Simulation summary

Formula, System, Method, Remark, Result
"acetic acid adsorbed on Si(100)-(2×1), with one H on each dimer atom", "coverage 0.85 per nm², intact", HSE06-D3//r²SCAN+rVV10, "not checked against measurements; at best metastable, as a reacted form is lower in r2SCAN+rVV10", "electronic adsorption energy ΔE_ads, exothermic negative -0.36 eV"
"N₂H₄ on a (2×2)-O overlayer at hcp hollows on Ru(0001), θ_O = 1/4 ML", molecularly adsorbed at 0.99 per nm², r²SCAN+rVV10, not checked against measurements, "electronic adsorption energy ΔE_ads, exothermic negative -1.84 eV"
"AlMe2Cl adsorbed on fluorinated α-Al2O3(0001), with 15.3 bridging F per nm²", "coverage 0.73 per nm², intact", HSE06-D3//r²SCAN+rVV10, "not checked against measurements; counts from the monomer, though the vapour can be largely dimers", "electronic adsorption energy ΔE_ads, exothermic negative -0.52 eV"
TiBr4 adsorbed on bare monoclinic ZrO2(-111), "coverage 0.75 per nm², intact", rev-vdW-DF2//r²SCAN+rVV10, not checked against measurements, "electronic adsorption energy ΔE_ads, exothermic negative -2.62 eV"
"MoCl5 adsorbed on hydroxylated monoclinic HfO2(-111), with 2.3 terminal OH, 2.3 bridging OH and 2.3 H2O per nm²", "coverage 0.76 per nm², intact", rev-vdW-DF2//r²SCAN+rVV10, "not checked against measurements; partly dissociated, with a bond stretched by over 18%; a bond of the surface opens", "electronic adsorption energy ΔE_ads, exothermic negative -2.64 eV"
InMe2Cl adsorbed on α-cristobalite SiO2(101) with 4.9 single silanols per nm², molecularly adsorbed at 0.61 per nm², RPBE-D3//r²SCAN+rVV10, "the same calculation in r2SCAN+rVV10 missed its lab check; counts from the monomer, though the vapour can be largely dimers", "electronic adsorption energy ΔE_ads, exothermic negative -0.96 eV"
Mo(321) with adsorbed CH₃C(CH₃)NH, -, RPBE//rev-vdW-DF2, the same calculation in rev-vdW-DF2 missed its lab check, "adsorbate binding energy (negative = attractive) -1.42 eV; formation energy referenced to gas-phase CH₄, NH₃ and H₂ 2.06 eV"
"AlCl₃(ads) on β-Si₃N₄(0001), surface termination 6.0 NH₂/nm² + 6.0 NH/nm²", molecularly adsorbed at 0.67 per nm², RPBE-D3//r²SCAN+rVV10, "not checked against measurements; counts from the monomer, though the vapour can be largely dimers", "electronic adsorption energy ΔE_ads, exothermic negative -2.24 eV"